DFT results

MgTiRhPt [F-43m]
functional: r²SCAN
ε″ (interband, 0.5 eV): 47
ε″ (interband, 0.75 eV): 49
ε″ (interband, 1 eV): 24
ε″ (interband, 1.25 eV): 16
ε″ (interband, 1.5 eV): 17
ε″ (interband, 2 eV): 15

Hf1 P1 Sb1 Ti1 [P63mc, #186]
functional: r²SCAN
ε″ (interband, 3 eV): 19
ε″ (interband, 5 eV): 9.1

ordered Nb3In0.5Ga0.5 [R-3, #148]
functional: r²SCAN
ε″ (interband, 3 eV): 22
ε″ (interband, 5 eV): 9.5

ScAu4Zn3 intermetallic [P4/mmm, #123]
functional: r²SCAN
ε″ (interband, 3 eV): 11
ε″ (interband, 5 eV): 5.7

SrMgBi2 [I4/mmm]
functional: r2SCAN+rVV10
ε″ (interband, 0.5 eV): 6.6
ε″ (interband, 0.75 eV): 6.9
ε″ (interband, 1 eV): 3.0
ε″ (interband, 1.25 eV): 1.9
ε″ (interband, 1.5 eV): 1.9
ε″ (interband, 2 eV): 3.7

TiAu2Zn intermetallic [Fm-3m, #225]
functional: r²SCAN
ε″ (interband, 0.5 eV): 32
ε″ (interband, 0.75 eV): 37
ε″ (interband, 1 eV): 37
ε″ (interband, 1.25 eV): 19
ε″ (interband, 1.5 eV): 14
ε″ (interband, 2 eV): 11

RuPd2Al3 intermetallic [P4/mmm, #123]
functional: r²SCAN
ε″ (interband, 3 eV): 6.4
ε″ (interband, 5 eV): 6.4

Sc2Ni3IrGe4 (scandium nickel iridium germanide) [P-4m2, #115]
functional: r²SCAN
ε″ (interband, 3 eV): 13
ε″ (interband, 5 eV): 9.6

SrPdPt3B (strontium palladium platinum boride) [P6/mmm, #191]
functional: r²SCAN
ε″ (interband, 0.5 eV): 61
ε″ (interband, 0.75 eV): 51
ε″ (interband, 1 eV): 34
ε″ (interband, 1.25 eV): 33
ε″ (interband, 1.5 eV): 29
ε″ (interband, 2 eV): 19

Mg3RhPt2 intermetallic [P-3m1, #164]
functional: r²SCAN
ε″ (interband, 0.5 eV): 26
ε″ (interband, 0.75 eV): 35
ε″ (interband, 1 eV): 42
ε″ (interband, 1.25 eV): 36
ε″ (interband, 1.5 eV): 28
ε″ (interband, 2 eV): 18

Sc3Co2Cu intermetallic [P4/mmm, #123]
functional: r²SCAN
ε″ (interband, 3 eV): 13
ε″ (interband, 5 eV): 8.2

MoAs4 (molybdenum arsenide) [C2/c, #15]
functional: r²SCAN
ε″ (interband, 0.5 eV): 6.6
ε″ (interband, 0.75 eV): 6.5
ε″ (interband, 1 eV): 8.3
ε″ (interband, 1.25 eV): 14
ε″ (interband, 1.5 eV): 16
ε″ (interband, 2 eV): 13

Ti2AlC (titanium aluminum carbide) [R-3m, #166]
functional: r²SCAN
ε″ (interband, 3 eV): 16
ε″ (interband, 5 eV): 9.5

Sr2PdSn8 [P4/mmm]
functional: r²SCAN
ε″ (interband, 0.5 eV): 141
ε″ (interband, 0.75 eV): 108
ε″ (interband, 1 eV): 84
ε″ (interband, 1.25 eV): 61
ε″ (interband, 1.5 eV): 38
ε″ (interband, 2 eV): 21

Mg6PtGa2 intermetallic [P-62m, #189]
functional: r²SCAN
ε″ (interband, 3 eV): 11
ε″ (interband, 5 eV): 2.8

TaCuGaAl intermetallic [Pmmm, #47]
functional: r²SCAN
ε″ (interband, 3 eV): 16
ε″ (interband, 5 eV): 13

Mg3ZnAl3Ge2 (magnesium zinc aluminum germanide) [P-62m, #189]
functional: r²SCAN
ε″ (interband, 3 eV): 23
ε″ (interband, 5 eV): 4.7

MgInGa intermetallic [Amm2, #38]
functional: r²SCAN
ε″ (interband, 0.5 eV): 175
ε″ (interband, 0.75 eV): 90
ε″ (interband, 1 eV): 58
ε″ (interband, 1.25 eV): 48
ε″ (interband, 1.5 eV): 37
ε″ (interband, 2 eV): 17

HfCoRu2B (hafnium cobalt ruthenium boride) [P4/mmm, #123]
functional: r²SCAN
ε″ (interband, 0.5 eV): 28
ε″ (interband, 0.75 eV): 28
ε″ (interband, 1 eV): 18
ε″ (interband, 1.25 eV): 17
ε″ (interband, 1.5 eV): 17
ε″ (interband, 2 eV): 18

Ta2NbW intermetallic [Fm-3m, #225]
functional: r²SCAN
ε″ (interband, 3 eV): 17
ε″ (interband, 5 eV): 24

Pd6Ag5Bi intermetallic [Cmmm, #65]
functional: r²SCAN
ε″ (interband, 0.5 eV): 76
ε″ (interband, 0.75 eV): 52
ε″ (interband, 1 eV): 36
ε″ (interband, 1.25 eV): 26
ε″ (interband, 1.5 eV): 22
ε″ (interband, 2 eV): 18

MgMnPt6 intermetallic [P4/mmm, #123]
functional: r²SCAN
ε″ (interband, 3 eV): 13
ε″ (interband, 5 eV): 4.8

ScAl3 intermetallic [R-3m, #166]
functional: r²SCAN
ε″ (interband, 0.5 eV): 75
ε″ (interband, 0.75 eV): 37
ε″ (interband, 1 eV): 37
ε″ (interband, 1.25 eV): 36
ε″ (interband, 1.5 eV): 32
ε″ (interband, 2 eV): 30

Zr3NiRh2 intermetallic [Cmmm, #65]
functional: r²SCAN
ε″ (interband, 3 eV): 14
ε″ (interband, 5 eV): 12

rock-salt YbS [Fm-3m]
functional: r²SCAN
ε″ (interband, 0.5 eV): 25
ε″ (interband, 0.75 eV): 21
ε″ (interband, 1 eV): 12
ε″ (interband, 1.25 eV): 8.3
ε″ (interband, 1.5 eV): 6.3
ε″ (interband, 2 eV): 4.3

Hf3PtC (hafnium platinum carbide) [Cmcm, #63]
functional: r²SCAN
ε″ (interband, 3 eV): 8.3
ε″ (interband, 5 eV): 10

P1 Sb1 Sc4 Te2 [P2/m, #10]
functional: r²SCAN
ε″ (interband, 0.5 eV): 8.6
ε″ (interband, 0.75 eV): 3.5
ε″ (interband, 1 eV): 8.3
ε″ (interband, 1.25 eV): 9.8
ε″ (interband, 1.5 eV): 9.8
ε″ (interband, 2 eV): 9.5

YNiCu2 intermetallic [R3m, #160]
functional: r²SCAN
ε″ (interband, 0.5 eV): 81
ε″ (interband, 0.75 eV): 54
ε″ (interband, 1 eV): 28
ε″ (interband, 1.25 eV): 18
ε″ (interband, 1.5 eV): 19
ε″ (interband, 2 eV): 17

Y6Rh5Ir intermetallic [Cmmm, #65]
functional: r²SCAN
ε″ (interband, 3 eV): 8.8
ε″ (interband, 5 eV): 9.8

ScAu [P21/m]
functional: r²SCAN
ε″ (interband, 0.5 eV): 49
ε″ (interband, 0.75 eV): 50
ε″ (interband, 1 eV): 43
ε″ (interband, 1.25 eV): 32
ε″ (interband, 1.5 eV): 24
ε″ (interband, 2 eV): 13

MgTi4Rh5 intermetallic [P4/mmm, #123]
functional: r²SCAN
ε″ (interband, 3 eV): 20
ε″ (interband, 5 eV): 12

Au2SnSb (gold tin antimonide) [P4/mmm, #123]
functional: r²SCAN
ε″ (interband, 3 eV): 6.1
ε″ (interband, 5 eV): 2.9